DFT results

Compound & Space group & Functional & Result & experiment \\
\hline
vacancy-ordered double perovskite Cs$_{2}$TeCl$_{6}$ & Fm$\bar{3}$m & DFT (PBEsol) & cell parameter a 10.43 Å; volumetric mass density 3.553 g/cm³; average nearest-neighbor distance 2.798 Å; shortest Cl nearest-neighbour distance 2.545 Å; longest Cl bond length in the first coordination shell 2.545 Å & a = 10.45 Å (J1_1 (K2PtCl6 type)), density 3.51 g/cm³ (cubic) \\
orthorhombic ordered Hf$_{0.5}$Zr$_{0.5}$SnO$_{4}$ & Cmm2 & DFT (PBE) & heat of formation -2.5 eV per atom & - \\